{"formula": "Fe2CrCSn", "sg": "P4/mmm, tetragonal", "case": "neutral Cr antisite on the Sn site, supercell of 30 atoms", "xc": "DFT (r2SCAN)", "remark": "doubtful: the run may have ended in a false, metastable or unconverged electronic or spin state", "average displacement of first-nearest-neighbor atoms away from the defect site [Å]": -0.061, "maximum change in position of a host atom [Å]": 0.081}
{"formula": "Cd3Sn2PbAs3Sb3", "sg": "Cm", "xc": "rev-vdW-DF2", "mean density of states in a window of roughly ±0.4 eV centred on E_F [states/eV per atom]": 0.164}
{"formula": "Ti3Ta2Ru4Co intermetallic", "sg": "P4mm, tetragonal", "xc": "PET-OMat-S (machine-learned potential)", "formation energy from the elements [eV/atom]": -0.50}
{"formula": "Mn2AuN", "sg": "R-3m", "case": "neutral Mn vacancy, 28-atom cell", "xc": "hybrid DFT (HSE06)", "mean density of states in a window of roughly ±0.4 eV centred on E_F [states/eV per atom]": 0.344, "electron spin polarization in an energy window around E_F [%]": 11.80, "net μ_spin per cell [Bohr magnetons]": 53.13, "max. atomic spin moment m_s [Bohr magnetons]": 4.001}
{"formula": "Y5Au2Sb (yttrium gold antimonide)", "sg": "I4/mcm, tetragonal", "xc": "DFT (r2SCAN)", "mean density of states in a window of roughly ±0.4 eV centred on E_F [states/eV per atom]": 0.778}
{"formula": "K2PbSnAs2 (potassium lead tin arsenide)", "sg": "P3m1, trigonal", "case": "(11-20) surface, 6.3 Å thin film", "xc": "DFT (r2SCAN)", "CBM depth below vacuum [eV]": 2.78}
{"formula": "Sc3Cu2Zn intermetallic", "sg": "P-3m1, trigonal", "case": "neutral Zn antisite on the Cu site (site 1 of 3), supercell of 36 atoms", "xc": "HISS", "mean density of states in a window of roughly ±0.4 eV centred on E_F [states/eV per atom]": 0.494}
{"formula": "2H-niobium ditelluride", "case": "freestanding sheet, 3-layer stack", "xc": "HSE06+D3(BJ)", "mean density of states in a window of roughly ±0.2 eV centred on E_F [states/eV per atom]": 0.784}